Simulation summary

Calculations on ReMoSe₄ (P-6m2, hexagonal) (pressure: 1.5 GPa) with PBE+D3(BJ) yield a cell length a of 3.232 Å, a cell parameter along the c axis of 12.47 Å, a ρ of 8.800 g/cm^3, an average distance from each atom to its closest neighbor of 2.520 Å, a minimum distance from Re to its nearest neighbors of 2.523 Å and a largest Re–ligand distance in the first coordination shell of 2.523 Å.

Calculations on Zn₁₅ZrEu₄ (R-3m, rhombohedral) with PBE+U yield a cell length a of 6.146 Å and a cell parameter along the c axis of 38.93 Å.

Calculations on ZnCd₂SSe₂ (Cm, monoclinic) with PBE yield a cell length a of 13.92 Å, a cell parameter along the b axis of 4.199 Å, a cell parameter along the c axis of 5.976 Å, a ρ of 5.045 g/cm^3, an average distance from each atom to its closest neighbor of 2.476 Å and an angle between the a and c axes of the conventional cell of 115.2 °.

With r²SCAN+D3(BJ), we obtain for TiHfS₄ (P-3m1, trigonal) (under biaxial strain of +1% in the (0001) plane) a cell length a of 3.558 Å, a cell parameter along the c axis of 11.48 Å, a ρ of 4.678 g/cm^3, an average distance from each atom to its closest neighbor of 2.487 Å, a minimum distance from Hf to its nearest neighbors of 2.520 Å and a largest Hf–ligand distance in the first coordination shell of 2.520 Å.